K2MnPdCl6 (space group P4/m); r²SCAN+U; maximum atomic magnetic moment μ_max 4.38 μ_B; Js 0.00 T; energy of the lowest non-ferromagnetic order relative to the ferromagnetic state -65 meV per magnetic atom